Computed values

| Formula | Symmetry | Theory | Average distance from the Au site to its 2 nearest neighbors [angstrom] |
|---|---|---|---|
| Cs2Rb2Au2PAs | Pm, #6 | r2SCAN meta-GGA | 2.449 |